{"compound": "gamma-SeO2", "space_group": "Pmc21", "system": "(101) surface", "method": "r²SCAN+rVV10", "remark": "perhaps lowered by a distortion", "surface energy [J/m2]": 0.63}
{"compound": "Nb₁₅Al₃Sn₂(001) slab", "space_group": "P4₂/m, tetragonal", "method": "r²SCAN", "surface energy [J/m2]": 2.17}
{"compound": "Li₂Al₃AsS₄(001) slab", "space_group": "I4̄m2, tetragonal", "method": "r²SCAN", "remark": "may be polar", "surface energy [J/m2]": 1.33}
{"compound": "Cr₃Mn₂(100) slab", "space_group": "I4/mmm, tetragonal", "method": "r²SCAN+rVV10", "surface energy [J/m2]": 2.14}
{"compound": "SnPo", "space_group": "Fm-3m", "system": "(221) surface", "method": "r²SCAN+rVV10", "surface energy [J/m2]": 0.43}
{"compound": "K₂Hg₃Sn₂(011̄5) slab", "space_group": "R3̄m, rhombohedral", "method": "r²SCAN+rVV10", "surface energy [J/m2]": 0.30}
{"compound": "Ni₃Ga₂As(0001) slab", "space_group": "P6̄m2, hexagonal", "system": "no spin", "method": "r²SCAN", "surface energy [J/m2]": 1.28}
{"compound": "Ba2Mn2O5", "space_group": "Ama2", "system": "(011) surface", "method": "r²SCAN", "remark": "may be polar", "surface energy [J/m2]": 1.03}
{"compound": "Sc2Mn3Co", "space_group": "P63/mmc", "system": "(10-12) surface, no spin", "method": "GGA-PBEsol", "surface energy [J/m2]": 2.57}
{"compound": "β-potassium silyl(101) slab", "method": "r²SCAN", "surface energy [J/m2]": 0.18}
{"compound": "CoBrF(140) slab", "space_group": "Pmn2₁, orthorhombic", "method": "r²SCAN+rVV10", "remark": "perhaps lowered by a distortion", "surface energy [J/m2]": 0.13}
{"compound": "HfMn(100) slab", "space_group": "Pm3̄m, cubic", "method": "r²SCAN", "surface energy [J/m2]": 1.65}
{"compound": "thallium antimony disulfide (TlSbS₂)", "space_group": "R3̄m, rhombohedral", "system": "(101̄4)-oriented surface", "method": "r²SCAN+rVV10", "surface energy [J/m2]": 0.28}
{"compound": "Ba₂SrWO₆(111) slab", "space_group": "Fm3̄m, cubic", "method": "r²SCAN", "remark": "perhaps lowered by a distortion", "surface energy [J/m2]": 1.00}
{"compound": "Mg₂VO₃(010) slab", "space_group": "Ibam, orthorhombic", "method": "r²SCAN+U", "surface energy [J/m2]": 1.19}
{"compound": "HgCd2TeSe2", "space_group": "Imm2", "system": "(112) surface", "method": "r²SCAN", "surface energy [J/m2]": 0.36}
{"compound": "W4Mo", "space_group": "I4/m", "system": "(310) surface", "method": "r²SCAN", "surface energy [J/m2]": 3.42}
{"compound": "PbSnTe₂(011̄8) slab", "space_group": "R3̄m, rhombohedral", "method": "r²SCAN+rVV10", "surface energy [J/m2]": 0.42}
{"compound": "LiHg₂GaS₄(110) slab", "space_group": "I4̄, tetragonal", "method": "r²SCAN+rVV10", "surface energy [J/m2]": 0.58}
{"compound": "barium dichloride (BaCl₂)", "space_group": "P6₃/mmc, hexagonal", "system": "(101̄1)-oriented surface", "method": "r²SCAN+rVV10", "remark": "perhaps lowered by a distortion", "surface energy [J/m2]": 0.35}
{"compound": "As₂TeSeS(010) slab", "space_group": "Cc, monoclinic", "method": "r²SCAN+rVV10", "surface energy [J/m2]": 0.37}
{"compound": "La2Cu2Tc3O10", "space_group": "P21/c", "system": "(100) surface", "method": "r²SCAN+U", "surface energy [J/m2]": 0.58}
{"compound": "Mn₂PdPt(131) slab", "space_group": "Cmmm, orthorhombic", "method": "r²SCAN", "surface energy [J/m2]": 1.90}
{"compound": "Pb2ScRuO6", "space_group": "C2/m", "system": "(100) surface", "method": "r²SCAN", "surface energy [J/m2]": 0.90}
{"compound": "GaSbPo₂(101̄1) slab", "space_group": "R3̄m, rhombohedral", "method": "r²SCAN+D4", "surface energy [J/m2]": 0.36}
{"compound": "rock-salt titanium(IV) carbide(100) slab", "method": "r²SCAN", "surface energy [J/m2]": 1.78, "measured": "TiC (Fm-3m): mean surface energy = 1.19 J/m² (polycrystal)"}
{"compound": "lutetium digermanate (Lu₂Ge₂O₇)", "space_group": "P4₁2₁2, tetragonal", "system": "(001)-oriented surface", "method": "r²SCAN", "remark": "may be polar", "surface energy [J/m2]": 1.58}
{"compound": "LuYCo2C2", "space_group": "P-4m2", "system": "(102) surface", "method": "r²SCAN", "surface energy [J/m2]": 2.00}
{"compound": "Sr₂Ti₂RuN₅(105) slab", "space_group": "Immm, orthorhombic", "method": "r²SCAN", "surface energy [J/m2]": 1.19}
{"compound": "TiNiGe", "space_group": "P3m1", "system": "(01-11) surface, no spin", "method": "r²SCAN", "surface energy [J/m2]": 2.27}
{"compound": "ZnSn₃Sb₂(001) slab", "space_group": "Pmma, orthorhombic", "method": "r²SCAN+rVV10", "surface energy [J/m2]": 0.54}
{"compound": "TiMnFeAl(331) slab", "space_group": "F4̄3m, cubic", "method": "r²SCAN", "surface energy [J/m2]": 2.09}